- V2(PO4)3 (P-1, #2): r²SCAN+U mean electron effective mass 8.90 electron masses
- LaRhPtP (P4/nmm, #129): r²SCAN absorption of a small sphere in water (400 to 700 nm) 11 μm²/μm³, absorption of a small sphere in water (700 to 1350 nm) 7.9 μm²/μm³